Calculated properties

At the G0W0@ωB97X-D3(BJ)//ωB97X-D3(BJ) level, gaseous PtCpMe3 (name: (cyclopentadienyl)trimethylplatinum) (remark: not checked against measurements) shows a vertical ionization energy from occupied level 7 (counted from the HOMO, degenerate levels as one) of 13.4 eV, a vertical ionization energy from occupied level 8 (counted from the HOMO, degenerate levels as one) of 13.9 eV, a vertical ionization energy from occupied level 9 (counted from the HOMO, degenerate levels as one) of 14.1 eV, a vertical ionization energy from occupied level 10 (counted from the HOMO, degenerate levels as one) of 14.2 eV, a vertical ionization energy from occupied level 11 (counted from the HOMO, degenerate levels as one) of 14.5 eV and a vertical ionization energy from occupied level 12 (counted from the HOMO, degenerate levels as one) of 17.8 eV.